DFT results

a-HfO₂ on a-InGaZn₄O₇, In on Hf's site (charge +1; 0.6 Å into the amorphous HfO2 from the interface; nearest its centre are In at 0.0 Å, O at 2.0 Å and O at 2.0 Å) in a stack by PBEsol on HSE06 geometries (remark: atoms' shifts narrowly missed their lab check; one small model of the interface; includes a wider rearrangement of the stack) → defect-induced initial-state Zn 2p core-level shift for one atom 3.0 Å from the defect center 0.00 eV, defect-induced initial-state Zn 2p core-level shift for one atom 3.2 Å from the defect center 0.24 eV, defect-induced Zn 2p core-level binding energy shift (initial-state approximation, single atom at 3.4 Å from the defect centre, lower-valued of 2 groups there) -0.14 eV, defect-induced ΔEB(Zn 2p) (initial state, one atom 3.4 Å from the defect center, higher of 2 distinct values there) 0.12 eV, defect-induced initial-state O 1s core-level shift for one atom 3.5 Å from the defect center 0.00 eV, defect-induced initial-state Hf 4f core-level shift for one atom 3.5 Å from the defect center 0.08 eV